Calculated properties

## KCo2F7 (space group I4/mmm, #139)
r2SCAN+U results
energy of formation: -2.31 eV per atom

## Tm6MnBi2 (space group P-62m, #189)
r2SCAN meta-GGA results
energy of formation: -0.54 eV per atom

## La2GeP2O2 (space group P-4m2, #115)
DFT (PBE) results
energy of formation: -1.92 eV per atom

## I (space group Cmcm, #63)
rev-vdW-DF2 results
energy of formation: -0.01 eV per atom

## CsLi3TiS4 (space group P-43m, #215)
r2SCANh results
energy of formation: -1.55 eV per atom

## Zr5Pt3Cu (space group P6_3/mcm, #193)
r2SCAN meta-GGA results
energy of formation: -0.77 eV per atom

## ScVNi2Sn2 (space group P-4m2, #115)
r2SCAN meta-GGA results
energy of formation: -0.45 eV per atom

## CaMgPb (space group Pnma, #62)
DFT (PBE) results
energy of formation: -0.45 eV per atom

## Cu2Nb3S6 (space group Cm, #8)
DFT (PBE) results
energy of formation: -0.95 eV per atom

## SrZnOS (space group I2_12_12_1, #24)
r2SCANh results
energy of formation: -1.83 eV per atom

## Ca6Au5P7 (space group P-62m, #189)
r2SCAN meta-GGA results
energy of formation: -0.92 eV per atom

## NaCoTi2O6 (space group Cm, #8), no spin
r2SCAN+U results
energy of formation: -2.54 eV per atom

## Co3Ni2Zn (space group P4/mmm, #123)
r2SCAN meta-GGA results
energy of formation: -0.06 eV per atom

## Sm2Bi (space group I4/mmm, #139)
r2SCAN meta-GGA results
energy of formation: -0.82 eV per atom

## Bi2O2(SeO3) (space group Cmc2_1, #36)
r2SCAN meta-GGA results
energy of formation: -1.18 eV per atom
measured: Bi2O2(SeO3) (Aem2): formation enthalpy -959.49 kJ/mol (298.15 K, solution reaction calorimetry)

## RhSb (space group P6_3/mmc, #194)
DFT (PBE) results
energy of formation: -0.45 eV per atom

## K4ZrO4 (space group P-43m)
HSE06 hybrid DFT results
energy of formation: -1.78 eV per atom

## VW3 (space group Fm-3m, #225)
r2SCAN meta-GGA results
energy of formation: -0.09 eV per atom

## Cu3TaSe3S (space group R3m)
HSE06 hybrid DFT results
energy of formation: -0.69 eV per atom

## ZrBeB (space group P-6m2), no spin
r2SCAN meta-GGA results
energy of formation: -0.60 eV per atom

## CaIrP (space group I41md)
r2SCAN meta-GGA results
energy of formation: -1.07 eV per atom

## CrCoNi3B5 (space group Amm2, #38)
r2SCAN meta-GGA results
energy of formation: -0.28 eV per atom

## Ta2CoOsIr4 (space group P4/mmm)
r2SCAN meta-GGA results
energy of formation: -0.56 eV per atom

## YPO4 (space group F-43m, #216)
r2SCAN meta-GGA results
energy of formation: -3.04 eV per atom

## ScCoIn2 (space group Cmcm), no spin
r2SCAN meta-GGA results
energy of formation: -0.23 eV per atom

## tetragonal LiYO2 (space group I41/amd)
r2SCAN meta-GGA results
energy of formation: -3.14 eV per atom

## CsCdBS3 (space group Aem2, #39)
r2SCAN meta-GGA results
energy of formation: -0.92 eV per atom

## CaIr4Ge4 (space group I422, #97)
r2SCAN meta-GGA results
energy of formation: -0.29 eV per atom

## KNa2Ag3As2 (space group R-3m)
r2SCAN meta-GGA results
energy of formation: -0.41 eV per atom

## Lu2NiHfO6 (space group P21/c)
r2SCAN+U results
energy of formation: -3.33 eV per atom

## Fe7O10 (space group Cm, #8)
r2SCAN+U results
energy of formation: -1.59 eV per atom

## SrLaFe2O6 (space group P321, #150)
r2SCAN+U results
energy of formation: -2.54 eV per atom